Simulation summary

Formula & Space group & Case & Functional & Remark & Final number of silicon vacancies (V_Si) & Total number of atoms left in interstitial, off-lattice or antisite positions & Number of replacement atoms (excluding antisites) & Final displacement of the primary knock-on atom [Å] \\
\hline
Si & No. 227 & Si primary knock-on atom (PKA), bonded to 4 Si, 144-atom cell at 0 K, kicked along [0.03 -1 0.37], 43° from pointing at a bonded neighbour, on a line that passes 1.2 Å from the Si atom 4.3 Å ahead, one trajectory after a recoil of 15.7 eV & r2SCAN molecular dynamics & from the last frame, without relaxing & 1 & 2 & 1 & 4.5 \\